Computed values

When the band of the wag of NH2 bonded to Hf and Si (mixed with the skeletal bend at Si bonded to four N; the lower in wavenumber of 2 such; one mode per cell) at the reacting site before the step N-H* + N-Hf(NH2)3* → (N)2Hf(NH2)2* + NH3 (earlier: HfCl4 binds at N-H and loses Cl as HCl, then NH3 replaces the grafted group's Cl with NH2, releasing HCl (three times)) on β-Si3N4(0001) covered with NH2 (6.0 nm⁻²) and NH (6.0 nm⁻²) (1.5 nm² surface cell) is calculated with r2SCAN+rVV10 (remark: less sure, as it couples to atoms that were held), the contribution of the assigned motion to the band is 37 %. We ran r2SCAN+rVV10 on the band of the rock of CH2 bonded to C and Zn (mixed with the rock of CH3 bonded to C; one mode per cell) at the reacting site before the step O-H* + O-ZnEt* → (O)2Zn* + C2H6 (earlier: ZnEt2 binds at O-H and loses Et as C2H6) on a-InGaZnO4 (6.9 OH/nm²) (1.2 nm² surface cell) (remark: one small patch, and a learned potential made the glass) and found that its contribution of the assigned motion to the band is 72 %. We ran r2SCAN+rVV10 on the band of the Hf-O stretch of OH bonded to Hf and Mo (mixed with the skeletal bend at Mo bonded to Cl and four O; Hf-O stretch of O bonded to Hf and Mo; one mode per cell) at the reacting site after the step O-H* + MoO2Cl2 → O-MoO2Cl* + HCl on amorphous HfO2 with 6.7 OH per nm² (1.2 nm² cell) (remark: one small patch, and a learned potential made the glass; the product may have lower forms; less sure, as it couples to atoms that were held) and found that its contribution of the assigned motion to the band is 50 %. When the band of the bend of NH bonded to Al and Hf (mixed with the Al-N stretch of NH2 bonded to Al; the higher in wavenumber of 2 such; one mode per cell) at the reacting site after the step N-H* + N-Hf(NH2)3* → (N)2Hf(NH2)2* + NH3 (earlier: HfCl4 binds at N-H and loses Cl as HCl, then NH3 replaces the grafted group's Cl with NH2, releasing HCl (three times)) on AlN(10-10), with one NH2 on each top Al and one H on each top N (0.9 nm² cell) is calculated with r2SCAN+rVV10 (remark: the product may have lower forms), the contribution of the assigned motion to the band is 27 %. We ran r2SCAN+rVV10 on the band of the Zr-O stretch of OH bonded to Hf and Zr (mixed with the Hf-O stretch of O bonded to Hf and Zr; one mode per cell) at the reacting site after the step Zr-O-H* + Hf(NMe2)4 → Zr-O-Hf(NMe2)3* + HNMe2 (earlier: ZrCl4 binds at O-H and loses Cl as HCl, then H2O replaces the grafted group's Cl with OH, releasing HCl (three times)) on α-cristobalite SiO2(101) with 4.9 single silanols per nm² (1.6 nm² cell) (remark: the product may have lower forms; less sure, as it couples to atoms that were held) and found that its contribution of the assigned motion to the band is 34 %. We ran r2SCAN+rVV10 on the band of the bend of OH bonded to three La (mixed with the bend of OH bonded to two La; the 3rd highest in wavenumber of 3 such; 5 modes per cell) at the reacting site before the step O-H* + MoO2Cl2 → O-MoO2Cl* + HCl on hydroxylated hexagonal La2O3(0001) at a coverage of 10.0 OH per nm² (1.2 nm² surface cell) (remark: one of several forms of this termination; less sure, as it couples to atoms that were held) and found that its contribution of the assigned motion to the band is 75 %. When the band of the antisymmetric deformation of CH3 bonded to Si (mixed with the antisymmetric deformation of CH3 bonded to Ga; 2 modes per cell) at the reacting site after the step Ga(CH3)3(g) → Ga(CH3)2* + CH3* (at two bonded surface atoms (bare Si and bare Si)) on otherwise H-passivated (110) surface of Si (1.3 nm² surface cell) is calculated with r2SCAN+rVV10 (remark: the product may have lower forms), the contribution of the assigned motion to the band is 69 %. When the band of the rock of CH3 bonded to Si (mixed with the bend of OH bonded to two Al; the 2nd highest in wavenumber of 3 such; 2 modes per cell) at the reacting site after the step O-H* + O-SiMe2(NMe2)* → (O)2SiMe2* + HNMe2 (earlier: SiMe2(NMe2)2 binds at O-H and loses NMe2 as HNMe2) on hydroxylated α-Al2O3(0001) surface with 15.3 bridging OH groups per nm² (1.4 nm² surface cell) is calculated with r2SCAN+rVV10 (remark: the product may have lower forms), the contribution of the assigned motion to the band is 51 %. When the band of the up-and-down vibration of H bonded to three Mo (mixed with the in-plane vibration of H bonded to three Mo; one mode per cell) at the reacting site after the step H2S → SH* + H* (H2S dissociates at a bond to H) on Mo(110), with half a layer of O in threefold hollows (2×1) (1.1 nm² cell) is calculated with r2SCAN+rVV10 (remark: the product may have lower forms), the contribution of the assigned motion to the band is 56 %. We ran r2SCAN+rVV10 on the band of the umbrella of CH3 bonded to C (mixed with the antisymmetric deformation of CH3 bonded to C; one mode per cell) at the reacting site before the step Et* + H* → C2H6 (earlier: C2H6 dissociates at a bond to H) on adsorbate-free Rh(111) (1.0 nm² surface cell) and found that its contribution of the assigned motion to the band is 63 %. When the band of the skeletal bend at N bonded to two C and Hf (mixed with the skeletal bend at Hf bonded to C and three N; symmetric Hf-N stretch of N bonded to two C and Hf; one mode per cell) at the reacting site after the step C-H* + Hf(NMe2)4 → C-Hf(NMe2)3* + HNMe2 on diamond (111) slab with every top-layer C capped by a single H (0.9 nm² surface cell) is calculated with r2SCAN+rVV10 (remark: the product may have lower forms), the contribution of the assigned motion to the band is 24 %. We ran r2SCAN+rVV10 on the band of the rock of CH3 bonded to Si (mixed with the antisymmetric Si-C stretch of CH3 bonded to Si; the 4th highest in wavenumber of 4 such; 2 modes per cell) at the reacting site after the step SiMe3(NMe2) → SiMe3* + NMe2* on InP(110) (bare) (1.5 nm² surface cell) (remark: the product may have lower forms) and found that its contribution of the assigned motion to the band is 73 %. We ran r2SCAN+rVV10 on the band of the antisymmetric deformation of CH3 bonded to N (mixed with the antisymmetric deformation of CH3 bonded to Si; 4 modes per cell) at the reacting site after the step SiMe3(NMe2) → SiMe3* + NMe2* on bare MgO(100) (1.4 nm² cell) (remark: the product may have lower forms) and found that its contribution of the assigned motion to the band is 71 %. We ran r2SCAN+rVV10 on the band of the rock of CH3 bonded to N (mixed with the umbrella of CH3 bonded to Si; the higher in wavenumber of 2 such; one mode per cell) at the reacting site after the step SiMe3(NMe2) → SiMe3* + NMe2* on GaAs(110) (bare) (1.4 nm² surface cell) (remark: the product may have lower forms) and found that its contribution of the assigned motion to the band is 59 %. When the band of the rock of CH2 bonded to C and Ru (mixed with the rock of CH3 bonded to C; twist of CH2 bonded to C and Ru; the lower in wavenumber of 2 such; one mode per cell) at the reacting site after the step Ru(dmbd)(CO)3 → Ru(dmbd)(CO)2* + CO* (dmbd = 2,3-dimethylbutadiene) on bare Al(111) (1.1 nm² cell) is calculated with r2SCAN+rVV10 (remark: the product may have lower forms), the contribution of the assigned motion to the band is 26 %. We ran r2SCAN+rVV10 on the band of the rock of CH3 bonded to Al and Ir (the lower in wavenumber of 2 such; one mode per cell) at the reacting site before the step Cl* + AlMe2* → AlMe2Cl (earlier: AlMe2Cl monomer dissociates at its bond to Cl) on adsorbate-free Ir(111) (1.0 nm² surface cell) and found that its contribution of the assigned motion to the band is 79 %. When the band of the rock of CH3 bonded to Si (mixed with the antisymmetric Si-C stretch of CH3 bonded to Si; bend of OH bonded to two Zr; the 3rd highest in wavenumber of 3 such; 2 modes per cell) at the reacting site after the step O-H* + SiMe3(NMe2) → O-SiMe3* + HNMe2 on ZrO2(001) (monoclinic, hydroxylated, 7.5 bridging OH/nm²) (1.1 nm² surface cell) is calculated with r2SCAN+rVV10 (remark: the product may have lower forms), the contribution of the assigned motion to the band is 47 %. We ran r2SCAN+rVV10 on the band of the twist of NH2 bonded to Ga and Hf (mixed with the rock of NH2 bonded to Ga; one mode per cell) at the reacting site after the step N-H* + HfCl4 → N-HfCl3* + HCl on GaN(10-10) slab with a single H adsorbed on every top-layer N and a single NH2 on every top-layer Ga (1.0 nm² surface cell) (remark: the product may have lower forms) and found that its contribution of the assigned motion to the band is 56 %. When the band of the bend of CH bonded to two C and Ta (the lower in wavenumber of 2 such; one mode per cell) at the reacting site after the step RuCp2 → Ru(C5H5)* + C5H5* on bare Ta(110) (1.2 nm² cell) is calculated with r2SCAN+rVV10 (remark: the product may have lower forms), the contribution of the assigned motion to the band is 78 %. When the band of the umbrella of CH3 bonded to N (mixed with the antisymmetric deformation of CH3 bonded to N; 8 modes per cell) at the reacting site after the step Ti(NMe2)4 → Ti(NMe2)3* + NMe2* on Ru(0001), with a quarter layer of O in hcp hollows (2×2) (1.0 nm² cell) is calculated with r2SCAN+rVV10 (remark: the product may have lower forms), the contribution of the assigned motion to the band is 79 %.